Computed values

ωB97M-V/SMD//B3LYP-D4 run on H₂SO₄-mediated Si–O bond scission in the SiO₂ model cluster Si(OSiH₃)F₂-OSiH₃ in water, associative route in 1 M pre-associated etchant with 3 extra explicit solvent waters (remark: this method missed its lab check; in ωB97M-V/SMD it lies below a neighboring minimum, so is no barrier from that side) finished: ΔG of TS2 vs. separated reactants (H transfer, 25 °C) = 69.7 kJ mol⁻¹, relative Gibbs energy of TS3 (Si-O scission and H transfer, 25 °C, separated reactants = 0) = 67.6 kJ mol⁻¹